First-principles data

compound & space group & method & CBM effective mass [m₀] \\
\hline
ordered Cd$_{0.2}$Zn$_{0.8}$Te & R3m & r2SCAN+D4 & 0.11 \\